Computed values

Calculations on an interstitial Zn atom in 3C-SiC (net charge +2 e) with HSE06 (partly with r²SCAN force constants) + T-matrix (remark: not checked against measurements; the defect's scattering is probably a little low; a weak resonance can come from the cell's size) yield a resonance frequency for phonon scattering of 5.3 THz.